First-principles data

Formula	Symmetry	Theory	Remark	Result
MgB2GeO6	R-3	DFT (LDA)	-	direction-averaged hole mass m_h (harmonic mean) 1.413 mₑ; shear modulus (VRH average) 107.2 GPa; Young's modulus (Voigt–Reuss–Hill average) 266.9 GPa; single-crystal elastic constant C11 419.0 GPa; single-crystal elastic constant C12 119.1 GPa
KBiSSe	R3m	mTASK	doubtful	direction-averaged hole mass m_h (harmonic mean) 1.854 mₑ
Cs5HBr4	I4/m	DFT (PBEsol)	doubtful	direction-averaged hole mass m_h (harmonic mean) 3.118 mₑ
BaSrOsH6	F-43m	hybrid DFT (HSE06)	-	direction-averaged hole mass m_h (harmonic mean) 3.867 mₑ; shear modulus (VRH average) 26.02 GPa; Young's modulus (Voigt–Reuss–Hill average) 66.38 GPa; largest normal-mode wavenumber at the simulation cell's Brillouin-zone center 1888 cm⁻¹; E_mix (ref. Ba2OsH6 and Sr2OsH6, both Fm-3m) 13.46 meV atom⁻¹; Poisson's ratio ν_H in the Hill approximation 0.276
BaPb2V6O18	C2	vdW-DF2	-	direction-averaged hole mass m_h (harmonic mean) 3.951 mₑ
LuInV2O8	I-4	DFT (PBEsol)	doubtful	direction-averaged hole mass m_h (harmonic mean) 2.339 mₑ
CsGaC2S6	R-3	mBJ	-	direction-averaged hole mass m_h (harmonic mean) 1.789 mₑ
ordered AgGa0.5Al0.5S2	I-4	DFT (LDA)	-	direction-averaged hole mass m_h (harmonic mean) 0.480 mₑ; shear modulus (VRH average) 22.89 GPa; Young's modulus (Voigt–Reuss–Hill average) 62.86 GPa; single-crystal elastic constant C11 104.5 GPa; single-crystal elastic constant C12 74.68 GPa
SnPSe	Immm	DFT (r2SCAN)	doubtful: the gap is so narrow that the bands may be inverted	direction-averaged hole mass m_h (harmonic mean) 0.629 mₑ
Al2Se5	I4/m	AM05	-	direction-averaged hole mass m_h (harmonic mean) 0.764 mₑ
Ag2NaIrH6	Fm-3m	AK13	doubtful	direction-averaged hole mass m_h (harmonic mean) 3.721 mₑ
KB2BiO6	R-3	DFT (PBEsol)	doubtful	direction-averaged hole mass m_h (harmonic mean) 5.137 mₑ
Cu2CdGeS2Se2	C2	DFT (r2SCAN)	-	direction-averaged hole mass m_h (harmonic mean) 0.274 mₑ
InGaTe2S	Cm	PBEsol+D3(BJ)	doubtful: the gap is so narrow that the bands may be inverted	direction-averaged hole mass m_h (harmonic mean) 0.381 mₑ
MgLaNO	Pmc21	DFT (r2SCAN)	doubtful	direction-averaged hole mass m_h (harmonic mean) 1.148 mₑ
CaGeSeO6	P312	r2SCAN+rVV10	doubtful	direction-averaged hole mass m_h (harmonic mean) 5.473 mₑ
LiNbRhIn	F-43m	DFT (r2SCAN)	-	direction-averaged hole mass m_h (harmonic mean) 0.299 mₑ
ordered CsSnBr1.5ClI0.5	Amm2	DFT (r2SCAN)	-	direction-averaged hole mass m_h (harmonic mean) 0.112 mₑ
AuRhS2	R-3m	optB88-vdW	-	direction-averaged hole mass m_h (harmonic mean) 0.973 mₑ
Sr3In2O6	I4/mmm	MS-B86bl	-	direction-averaged hole mass m_h (harmonic mean) 0.860 mₑ
BaCa2Bi2	P-3m1	DFT (LDA)	-	direction-averaged hole mass m_h (harmonic mean) 0.335 mₑ
calcium scandate	P21/m	DFT (r2SCAN)	doubtful	direction-averaged hole mass m_h (harmonic mean) 1.312 mₑ
K6OTe2	P-3m1	DFT (r2SCAN)	-	direction-averaged hole mass m_h (harmonic mean) 1.368 mₑ
RbCs2As	Fm-3m	vdW-DF3-opt1	-	direction-averaged hole mass m_h (harmonic mean) 0.772 mₑ; shear modulus (VRH average) 4.49 GPa; Young's modulus (Voigt–Reuss–Hill average) 12.17 GPa; single-crystal elastic constant C11 14.56 GPa; single-crystal elastic constant C12 14.00 GPa